SrMg2GaSi (I4mm)
functional: r2SCAN meta-GGA
mean Bader basin volume (Sr): 20.4 Å³
mean Bader basin volume (Mg): 8.0 Å³
mean Bader basin volume (Ga): 39.2 Å³
mean Bader basin volume (Si): 40.2 Å³

AgPdF5 (Immm)
functional: r2SCAN meta-GGA
unscreened plasma energy of free electrons: 2.91 eV
least unscreened plasma energy over polarisations: 1.03 eV
lowest plasmon: 2.87 eV
width of clear window above plasmon: 0.70 eV
sunlight absorbed by an opaque piece: 62 %
daylight through a 10 nm film: 61 %

MnSbTe2I (C2/m)
functional: r²SCAN+rVV10
largest spin moment within a sphere: 4.50 μB

Y5Sc4Rh4 (I4/m)
functional: r2SCAN meta-GGA
nearest neighbours (Sc–Rh): 2.63 Å
nearest neighbours (Y–Rh): 2.92 Å

FrTlBr2 (R-3m)
functional: r²SCAN+rVV10
electrons per atom (filled shells, Tl 6s): 2.0
band centre from the valence band top (filled shells, Tl 6s): -3.31 eV
electrons per atom (filled shells, Tl 6p): 0.8
electrons per atom (filled shells, Br 4p): 5.6
band centre from the valence band top (filled shells, Br 4p): -1.21 eV

Zr3Co3Si (C2/m)
functional: r2SCAN meta-GGA
mean Bader basin volume (Zr): 14.5 Å³
mean Bader basin volume (Co): 17.2 Å³
mean Bader basin volume (Si): 16.5 Å³

Hf3NiRh2Al3 (P-62m)
functional: r2SCAN meta-GGA
states at the Fermi level: 0.56 per eV per atom

CsTlTcF6 (P42nm)
functional: r2SCAN meta-GGA
remark: Some of its fitted couplings may be false, so none of these values can be relied on
Curie Weiss temperature: 0.026 K

FeCoGa2 (P4/mmm)
functional: r2SCAN meta-GGA
interband ε2 (0.5 eV): 39
interband ε2 (0.75 eV): 42
interband ε2 (1 eV): 44
interband ε2 (1.25 eV): 31
interband ε2 (1.5 eV): 24
interband ε2 (2 eV): 13

C12H9ClN2O4 (P-1)
functional: r²SCAN+rVV10
hole mass (at 15° from a): 0.82 m_e
hole mass (at 17° from [11−1]): 2.3 m_e
hole mass (at 14° from [1−1−1]): 8.4 m_e

AcOsSiH (P4/nmm)
functional: HSE06 hybrid DFT
calculated band gap with spin-orbit coupling: 0.00 eV

Rb3Ag2O4 (Cmcm)
functional: r2SCAN meta-GGA
mean Bader basin volume (Rb): 26.8 Å³
mean Bader basin volume (Ag): 19.9 Å³
mean Bader basin volume (O): 15.9 Å³